We ran DFT-HSE06 on Sc2CuIn (space group P4/mmm) (on the lattice of Sc2AuIn) and found that its density of states within about 0.2 eV of the Fermi level is 0.487 states/eV per atom and its mean Fermi velocity is 4.902 10⁵ m/s. We ran OFR2 on Cu₄RuTi₃ (space group P4/mmm) and found that its density of states within about 0.2 eV of the Fermi level is 0.436 states/eV per atom, its spin polarisation near the Fermi level is 1.96 % and its largest spin moment on one atom is 0.351 μB. We ran BLYP on Ag₃Ni (space group Pmmm) and found that its density of states within about 0.2 eV of the Fermi level is 0.469 states/eV per atom and its mean Fermi velocity is 5.277 10⁵ m/s. We ran DFT-PBEsol on SnAgNiPd (space group I4̄m2) and found that its density of states within about 0.2 eV of the Fermi level is 0.488 states/eV per atom, its mean Fermi velocity is 7.270 10⁵ m/s, its elastic constant C11 is 216.0 GPa, its elastic constant C12 is 95.45 GPa, its elastic constant C13 is 155.7 GPa and its elastic constant C33 is 154.8 GPa. We ran HISS on SnZnHfSc (space group P4mm) and found that its density of states within about 0.2 eV of the Fermi level is 0.669 states/eV per atom and its mean Fermi velocity is 3.919 10⁵ m/s. When Zr2FeHg (space group P4/mmm) is calculated with DFT-r2SCAN, the density of states within about 0.2 eV of the Fermi level is 0.584 states/eV per atom, the mean Fermi velocity is 3.665 10⁵ m/s, the spin polarisation near the Fermi level is -12.22 % and the largest spin moment on one atom is 2.077 μB. We ran WC on Bi₂Ni₂LaBa (space group P3̄m1) and found that its density of states within about 0.2 eV of the Fermi level is 0.788 states/eV per atom. We ran HISS on Zn₂Cu₃Sr (space group P6/mmm) and found that its density of states within about 0.2 eV of the Fermi level is 0.267 states/eV per atom. When Ta₂CB (space group P6̄m2) is calculated with DFT-r2SCAN, the density of states within about 0.2 eV of the Fermi level is 0.258 states/eV per atom, the mean Fermi velocity is 6.095 10⁵ m/s, the Drude plasma energy (mean over directions) is 4.482 eV, the Drude plasma energy (in the basal plane) is 3.185 eV, the Drude plasma energy (along c) is 6.322 eV and the resistivity times mean free path, ρλ (mean over directions) is 17.69 10⁻¹⁶ Ω m². We ran DFT-HSE06 on ZrVP (space group P-62m) (on the lattice of ZrMoP) and found that its density of states within about 0.2 eV of the Fermi level is 0.192 states/eV per atom, its spin polarisation near the Fermi level is -53.06 % and its largest spin moment on one atom is 1.699 μB. We ran HISS on Sn₂Zn₂HgTe₅ (space group Imm2) (remark: doubtful: it relaxed to a cell whose proportions differ from the given one's by over 8%) and found that its density of states within about 0.2 eV of the Fermi level is 0.174 states/eV per atom. We ran DFT-r2SCAN on D022 Pd₃V (space group I4/mmm) (+1.5% shear, axes [100] and [001]) and found that its density of states within about 0.2 eV of the Fermi level is 0.813 states/eV per atom, its mean Fermi velocity is 3.339 10⁵ m/s, its spin polarisation near the Fermi level is 42.33 %, its largest spin moment on one atom is 1.469 μB, its energy relative to the unstrained cell is 1.164 meV/atom and its shear stress is 1.711 GPa. We ran DFT-HSE06 on NaO3 (space group P21) (+1% uniaxial strain along [001]) (remark: doubtful: it relaxed to a cell whose proportions differ from the given one's by over 8%) and found that its density of states within about 0.2 eV of the Fermi level is 0.524 states/eV per atom, its energy relative to the unstrained cell is 0.148 meV/atom and its uniaxial stress, positive in tension is 0.261 GPa. When Ca3Ag2 (space group Immm) is calculated with AM05, the density of states within about 0.2 eV of the Fermi level is 0.739 states/eV per atom. We ran MS-PBEl on Nb₂BP (space group P6₃/mmc) and found that its density of states within about 0.2 eV of the Fermi level is 0.272 states/eV per atom. When Al₂Nb (space group P6/mmm) is calculated with DFT-PBEsol, the density of states within about 0.2 eV of the Fermi level is 0.602 states/eV per atom and the mean Fermi velocity is 4.158 10⁵ m/s. Experiment gives unstrained MnAl (τ, P4/mmm) an ordered moment of 1.94 μB (for Mn). We ran DFT-r2SCAN on manganese aluminum (MnAl) (space group Pm3̄m) ((110) biaxial strain, ε = +0.8%) and found that its density of states within about 0.2 eV of the Fermi level is 0.503 states/eV per atom, its mean Fermi velocity is 5.527 10⁵ m/s, its spin polarisation near the Fermi level is -43.71 %, its largest spin moment on one atom is 3.448 μB, its energy relative to the unstrained cell is 1.351 meV/atom and its mean in-plane stress, positive in tension is 2.119 GPa. We ran PBEsol+SOC on GaZnSm₂ (space group P4/mmm) and found that its density of states within about 0.2 eV of the Fermi level is 4.137 states/eV per atom, its largest spin moment on one atom is 5.438 μB and its largest orbital moment on one atom, in size is 1.671 μB. We ran DFT-HSE06 on molybdenum mononitride (MoN) (space group P6₃/mmc) and found that its density of states within about 0.2 eV of the Fermi level is 0.275 states/eV per atom. We ran DFT-PBEsol on ordered SbP₀.₅As₁.₅Ga (space group Pmm2) and found that its density of states within about 0.2 eV of the Fermi level is 0.486 states/eV per atom. We ran DFT (LDA) on Cd₂Rh₃Sb (space group P3̄m1) and found that its density of states within about 0.2 eV of the Fermi level is 0.684 states/eV per atom. We ran DFT-r2SCAN on WNbSiC₃ (space group P3m1) ((101̄0) biaxial strain, ε = +1.6%) and found that its density of states within about 0.2 eV of the Fermi level is 0.414 states/eV per atom, its energy relative to the unstrained cell is 8.819 meV/atom and its mean in-plane stress, positive in tension is 7.033 GPa. When ZnAuTiSi (space group Pmmm) is calculated with r²SCAN+SOC, the density of states within about 0.2 eV of the Fermi level is 0.382 states/eV per atom and the mean Fermi velocity is 5.193 10⁵ m/s. We ran DFT-HSE06 on InNiSn (space group F-43m) and found that its density of states within about 0.2 eV of the Fermi level is 0.277 states/eV per atom, its mean Fermi velocity is 12.29 10⁵ m/s, its shear modulus (Hill average) is 44.60 GPa, its Young's modulus (Hill average) is 115.5 GPa, its elastic constant C11 is 160.0 GPa and its elastic constant C12 is 60.50 GPa.